First-principles data

Calculations on the (100) surface of Cr5Al [Cmmm] (8.2 Å film) with r2SCAN (remark: doubtful) yield a density of states N(E) averaged over approximately EF ± 0.2 eV of 0.683 states/eV per atom, a spin polarization near the Fermi level of -8.44 % and a largest local spin magnetic moment μ_spin of 3.487 Bohr magnetons. Calculations on Al₅Cu [P4/mmm] with r2SCAN yield a density of states N(E) averaged over approximately EF ± 0.2 eV of 0.349 states/eV per atom. Calculations on Sn₄Co₃(0001) [R-3m] (8.8 Å slab) with r2SCAN yield a density of states N(E) averaged over approximately EF ± 0.2 eV of 0.724 states/eV per atom. With HISS, we obtain for CrB-type GaSc a density of states N(E) averaged over approximately EF ± 0.2 eV of 0.593 states/eV per atom and a mean Fermi speed of 4.006 10⁵ m/s. With PBEsol, we obtain for GaCuSrN(100) [P4/nmm] (15.0 Å slab) a density of states N(E) averaged over approximately EF ± 0.2 eV of 0.327 states/eV per atom. Calculations on ZrHfGe₂(010) [Pmc2₁] (16.0 Å slab) with v2-sregTM yield a density of states N(E) averaged over approximately EF ± 0.2 eV of 0.625 states/eV per atom. With rev-vdW-DF2, we obtain for a (110) slab of Pt₂YMg (thickness ~7 Å, Cd replacing the outermost Mg atoms) a density of states N(E) averaged over approximately EF ± 0.2 eV of 0.270 states/eV per atom. With r2SCAN, we obtain for the (100) surface of MgLaZnIn2 [I-4m2] (4.5 Å film) a density of states N(E) averaged over approximately EF ± 0.2 eV of 0.547 states/eV per atom. With r²SCAN+rVV10, we obtain for Ni₄Rh [I4/mmm] a density of states N(E) averaged over approximately EF ± 0.2 eV of 1.139 states/eV per atom, a spin polarization near the Fermi level of -69.81 % and a largest local spin magnetic moment μ_spin of 0.881 Bohr magnetons. With HSE06, we obtain for Rh₂Ru [I4/mmm] a density of states N(E) averaged over approximately EF ± 0.2 eV of 0.740 states/eV per atom and a mean Fermi speed of 6.955 10⁵ m/s. Calculations on the (11-20) surface of Hf3ZrCN2 [R3m] (6.4 Å film) with LDA yield a density of states N(E) averaged over approximately EF ± 0.2 eV of 0.617 states/eV per atom. With PBEsol, we obtain for InCuCa(10-10) [P-62m] (6.4 Å slab) (remark: doubtful) a density of states N(E) averaged over approximately EF ± 0.2 eV of 0.529 states/eV per atom.